PBEsol predicts that the Al(i) defect in zinc indium gallium oxide (ZnInGaO4) [R3m] (modeled as ordered, charge state q = +3) (remark: its small supercell probably lowers the symmetry) has a d(Al–O) for the 4th nearest O atom of 1.93 Å, a bond-stretching force constant k between Al and its 4th closest O atom of 3.1 eV/Å², a d(Al–O) for the 5th nearest O atom of 2.09 Å, a bond-stretching force constant k between Al and its 5th closest O atom of -0.6 eV/Å², a shortest Al–Zn interatomic distance of 2.53 Å and a radial force constant of the shortest Al–Zn pair of 5.2 eV/Å².